Simulation summary

Q: What does DD-RSH-CAM+SOC give for LiO₆Pb₂Sc (R3) (under uniaxial strain of +1.6% in the [112̄0] direction)?
A: The calculated smallest direct gap is 2.816 eV.